crystal, case, functional, remark, result
cadmium-doped InSb (F-43m) with a dopant concentration of 4.5×10²⁰ atoms/cm³ (3.12% of the indium replaced), "periodically arranged neutral impurities, cell dimensions from r2SCAN+rVV10 for the undoped crystal, no spin-orbit interaction", TASK on r2SCAN geometries, not checked against measurements, calculated band gap of the undoped host 0.403 eV
"HfS2:Re (space group P-3m1) with Re substituting 11.1% of Hf, [Re_Hf] = 1.7×10²¹ cm⁻³", "layered bulk crystal, periodic neutral dopants, pristine r2SCAN+rVV10 cell, no SOC", LAK on r2SCAN+rVV10 geometries, not checked against measurements, calculated band gap of the undoped host 1.619 eV
bulk Si (Fd-3m) containing Se_Si defects at a site fraction of 0.781% (3.9×10²⁰ cm⁻³), "neutral dopants on a regular lattice, r2SCAN cell of the dopant-free crystal, SOC off", TASK on r2SCAN geometries, not checked against measurements, calculated band gap of the undoped host 1.024 eV
2H-WSe2 (P63/mmc) doped on the W site to Ti/(Ti + W) = 12.5% (2.0×10²¹ cm⁻³), "layered bulk crystal, periodic neutral dopants, pristine r2SCAN+rVV10 cell, no SOC", HSE06 on r2SCAN+rVV10 geometries, not checked against measurements, calculated band gap of the undoped host 1.496 eV; calculated gap between the doped cell's filled and empty bands (at the sampled k-points) 0.338 eV
aluminum-doped InP (F-43m) with a dopant concentration of 3.1×10²⁰ atoms/cm³ (1.56% of the indium replaced), "periodically arranged neutral impurities, cell dimensions from r2SCAN+rVV10 for the undoped crystal, no spin-orbit interaction", TASK on r2SCAN geometries, not checked against measurements, calculated band gap of the undoped host 1.814 eV; calculated gap between the doped cell's filled and empty bands (at the sampled k-points) 1.832 eV
BAs (F-43m) with Cd on 6.25% of the B sites (2.3×10²¹ cm⁻³), "periodic array of neutral dopants, at the undoped r2SCAN lattice, no spin-orbit coupling", HSE06 on r2SCAN geometries, not checked against measurements, calculated band gap of the undoped host 1.820 eV
Ru-doped 2H-WS2 (P63/mmc) with 4.17% of W sites substituted (7.7×10²⁰ cm⁻³), "bulk layered host, neutral dopants in periodic supercell geometry, lattice held at undoped r2SCAN+rVV10 values, site sym. mm2, w/o SOC", TASK on r2SCAN+rVV10 geometries, not checked against measurements, calculated band gap of the undoped host 1.373 eV